Calculated properties

| Crystal | Symmetry | System | Method | Density of states within about 0.4 eV of the Fermi level [states/eV per atom] |
|---|---|---|---|---|
| MoW2TaP4 | No. 187 | Cl_P defect (next to 3 Ta and 3 W), substitution level 1/16 | r2SCAN | 0.433 |
| Au2InAl3 | P-4m2 | - | PBEsol | 0.285 |